Calculated properties

DFT (PBEsol) gives neutral Va_{S} (next to 2 Co) in CsYbCoS3 [Cmcm] (36-atom cell, from the pure elements) a formation energy of 2.2 eV.
DFT (PBEsol) gives a neutral Zn-on-Ti antisite in ZnTiN2 [I-42d] (40-atom cell, from the pure elements) a formation energy of 6.6 eV.
rVV10 gives neutral Va_{Se} (site 3 of 5) in Sn3GeS3Se5 [P3m1] (48-atom cell, from the pure elements) a formation energy of 0.9 eV.
MACE-MPA-0 (machine-learned potential) gives a neutral H interstitial in Mo12Ir2PtAl [Pmm2] (32-atom cell, from the pure elements) a formation energy of 0.3 eV.
HSE06 hybrid DFT predicts that neutral Va_{Sc} in Sc2HfIr9 [P4/mmm] (24-atom cell, from the pure elements) (remark: doubtful: it includes the strain energy of another functional's geometry) has a formation energy of 5.7 eV.
MACE-MPA-0 (machine-learned potential) gives neutral Ca_{i} in Ca3LaAu4 [Im-3m] (32-atom cell, from the pure elements) a formation energy of 2.4 eV.
optPBE-vdW predicts that neutral Va_{Au} in TaFe4Au [F-43m] (24-atom cell, from the pure elements) (remark: doubtful: it includes the strain energy of another functional's geometry) has a formation energy of 2.7 eV.
r²SCAN+SOC predicts that neutral Va_{Cu} in Heusler HfCu2Al [Fm-3m] (32-atom cell, from the pure elements) (remark: doubtful: it includes the strain energy of another functional's geometry) has a formation energy of 0.7 eV.
DFT (PBEsol) predicts that neutral Va_{Cu} (next to 8 Au and 6 Cu) in Au5Cu4Al [P4/mmm] (40-atom cell, from the pure elements) has a formation energy of 0.7 eV.
r2SCAN meta-GGA gives neutral Va_{Ti} (site 1 of 2) in ZnPbTi4N2 [P-6m2] (32-atom cell, from the pure elements) (remark: doubtful: it includes the strain energy of another functional's geometry) a formation energy of 3.3 eV.
r2SCAN meta-GGA gives a neutral Mg vacancy in Ca2MgNi2 [P4/mbm] (30-atom cell, from the pure elements) a formation energy of 1.2 eV.
BEEF-vdW predicts that neutral Va_{N} in Zr3InCN [P-3m1] (36-atom cell, from the pure elements) (remark: doubtful: it includes the strain energy of another functional's geometry) has a formation energy of 3.2 eV.